crystal & case & functional & remark & harmonic vibrational wavenumber ν̃ [cm⁻¹] \\
\hline
β-Si$_{3}$N$_{4}$(0001) (NH$_{2}$: 6.0 nm⁻², NH: 6.0 nm⁻²) & loss peak (mostly the scissor of NH2 bonded to Si) in the infrared difference spectrum (after less before, reacting groups only, field normal to the surface, 20 cm-1 line width) of the step N-H* + Hf(NEtMe)4 → N-Hf(NEtMe)3* + HNEtMe, 1.5 nm² supercell & r²SCAN+rVV10 & such values missed their lab check in r2SCAN+rVV10; the product may have lower forms & 1535 \\